Calculated properties

compound  symmetry  system  functional  n-type Seebeck coefficient S (10¹⁹ cm⁻³, 300 K, DOS-proportional scattering) [μV K⁻¹]  S (p = 10¹⁹ cm⁻³, T = 300 K, 1/τ ∝ DOS) [μV K⁻¹]
HgMgO2  #166  temperature: 300, bands: hse06, doping: 19  Boltzmann transport with scattering in proportion to the density of states (r2SCAN's bands fitted to HSE06's, with spin-orbit coupling)  -340  313
B2S4Zn  #82  temperature: 300, doping: 19  scattering in proportion to the density of states in r2SCAN  -186  350
AgAl2PSe2  #119  temperature: 300, doping: 19  scattering in proportion to the density of states in r2SCAN with spin-orbit coupling  -104  307